Crystal & Symmetry & System & Method & Remark & Ionization potential [eV] \\
\hline
WSeTe & No. 6 & 2D slab, layer count 2 & LDA & - & 5.12 \\
Sn3S4Se2 & - & neutral Se-on-S antisite defect (site 3 of 4) in a sheet, 27-atom supercell & HSE06@PBE & doubtful & 6.52 \\
(11-20)-oriented Na3I2Br surface & No. 187 & film thickness 8.6 Å & PBEsol & - & 6.20 \\
(11-20)-oriented SnSi2Ge3 surface & No. 156 & 8.1 Å thick hydrogen-passivated film & r2SCAN & - & 4.67 \\